First-principles data

Ni-Pt-Al compound Ni₄PtAl₅ (space group P4/mmm); DFT (PBEsol); mean atomic volume 12.3 A^3/atom
Zr₂GeTiO₈ (space group I4̄); r2SCAN+rVV10; formation energy from the elements -3.24 eV/atom
TiPt₂Se₄Te₂ (space group P3̄m1), +1% uniaxial strain parallel to [112̄0]; rVV10; lowest optical phonon frequency at Γ (imaginary shown as negative) 25.37 cm-1
Ba2In2AgAuSe2Te4 (space group Amm2); PET-OMAD-S (machine-learned potential); formation energy from the elements -0.73 eV/atom
iron cobalt boride Fe₂CoB₂ (space group P2/m); hybrid DFT (HSE06) (remark: doubtful: the run may have ended in a false, metastable or unconverged electronic or spin state); largest on-site spin moment 2.896 μB
V-In compound V₂In (space group I4/mmm); PET-OMat-S (machine-learned potential); lowest optical phonon frequency at Γ (imaginary shown as negative) 151.9 cm-1
iron silicide FeSi₂ (space group Fm3̄m), -0.5% isotropic strain within the (111) plane; hybrid DFT (HSE06); calculated electronic band gap 0.00 eV; vs experiment: unstrained FeSi2 (β, Cmce): band gap = 0.85 eV (direct)
δ-Ni₂Al₃; DFT (r2SCAN); mean atomic volume 13.5 A^3/atom